Simulation summary

TaMo2W3Al2 (C2, #5) (under biaxial strain of -1.5% in the (001) plane, other dimensions fixed) was studied in PET-OMat-S (machine-learned potential), where its strain energy equals 12.18 meV/atom and its average in-plane normal stress (+ tensile, − compressive) equals -8.531 GPa.